DFT results

NaLi₃Ta₂Nb₂O₁₂ (#8), biaxial ε∥ = +3%, (001) plane by DFT (PBE) => strain energy 9.213 meV atom⁻¹, mean in-plane stress σ∥ (positive = tensile) 3.347 GPa
SnGeSi₂O₈ (#6), biaxial ε∥ = -1%, (010) plane by rigid-ion Morse (force field) => strain energy 2.843 meV atom⁻¹, mean in-plane stress σ∥ (positive = tensile) -4.895 GPa
WSSe, free-standing 2D crystal, both in-plane lattice constants changed by +1.2% by Stillinger-Weber (force field) => strain energy 3.997 meV atom⁻¹, average in-plane stress σ2D (+ tensile, − compressive) 1.738 N/m
TaMoN2 (Imm2), -1.2% uniaxial strain along [010] by PET-OMAD-S (machine-learned potential) => strain energy 2.514 meV atom⁻¹, uniaxial tensile stress (negative in compression) -6.516 GPa
CoNiCu (#8), uniaxial [010] strain of -1% by MACE-MPA-0 (machine-learned potential) => strain energy 0.719 meV atom⁻¹, uniaxial tensile stress (negative in compression) -2.101 GPa
ordered Sn₀.₂₅Si₀.₂₅Ge₀.₅ (#122), uniaxial [001] strain of -1% by GFN1-xTB (tight binding) => strain energy 0.499 meV atom⁻¹, uniaxial tensile stress (negative in compression) -0.629 GPa
SnPbZrNbO₆ (#44), uniaxial [100] strain of +3% by SevenNet-l3i5 (machine-learned potential) => strain energy 4.736 meV atom⁻¹, uniaxial tensile stress (negative in compression) 3.518 GPa
1T-HfSe2 (P-3m1), +3% biaxial strain in the (0001) plane by CHGNet 0.3.0+D3(BJ) (machine-learned potential) => strain energy 8.639 meV atom⁻¹, mean in-plane stress σ∥ (positive = tensile) 1.805 GPa
WMo₃S₆Se₂ (#156), biaxial ε∥ = +3%, (0001) plane by PET-OMAD-S+D3(BJ) (machine-learned potential) => strain energy 25.88 meV atom⁻¹, mean in-plane stress σ∥ (positive = tensile) 7.815 GPa
Si₂GeO₆ (#21), biaxial ε∥ = +2.25%, (001) plane by rigid-ion Morse (force field) => strain energy 6.012 meV atom⁻¹, mean in-plane stress σ∥ (positive = tensile) 2.854 GPa
Pd₂Ni₂GeSi₃ (#6), biaxial ε∥ = +3%, (001) plane by SevenNet-l3i5 (machine-learned potential) => strain energy 11.30 meV atom⁻¹, mean in-plane stress σ∥ (positive = tensile) 4.245 GPa
W (Im-3m), +2% biaxial strain in the (001) plane, other dimensions held by DFT (PBE) (remark: doubtful) => strain energy 27.01 meV atom⁻¹
carbon (#69), [010], [001] shear strain component = +1.5% by rVV10 => strain energy -0.002 meV atom⁻¹, shear stress -0.036 GPa
beta-Ge3N4 (P63/m), -4.5% biaxial strain in the (0001) plane by CHGNet 0.3.0+D3(BJ) (machine-learned potential) => strain energy 43.58 meV atom⁻¹, mean in-plane stress σ∥ (positive = tensile) -12.46 GPa
AlGaHfMoO₈ (#8), under biaxial strain of +2.4% in the (010) plane, other dimensions fixed by PET-MAD-S 1.6 (machine-learned potential) => strain energy 15.51 meV atom⁻¹, mean in-plane stress σ∥ (positive = tensile) 7.760 GPa
BiSBr, sheet, +1.5% biaxial strain in its plane by r2SCAN meta-GGA => strain energy 3.348 meV atom⁻¹, average in-plane stress σ2D (+ tensile, − compressive) 0.955 N/m